At the r2SCAN+rVV10//rev-vdW-DF2 level, CH₂NH₂(a) → CHNH₂(a) + H(a) on the Ir(111) facet (remark: the same calculation in rev-vdW-DF2 missed its lab check) shows a forward activation barrier from the adsorbed reactant of 0.45 eV.
According to RPBE//rev-vdW-DF2, the reaction MoO(acac)2(OH)* → MoO(acac)2* + OH* on Mo(321) (acac: acetylacetonate) has a forward activation barrier from the adsorbed reactant of 0.16 eV.